First-principles data

the reaction cyclo[C(CH2CH3)(O)CHCHCHCH]* → (EtCp)* + O* on Mo(110) by rev-vdW-DF2 → C–O distance in the transition state, breaking bond 1.80 Å, magnitude of the TS imaginary frequency with the slab atoms held fixed 396 cm-1, Bader charge on the adsorbate in the transition state (net) -1.66 e, zero-point energy correction to the forward activation energy -0.05 eV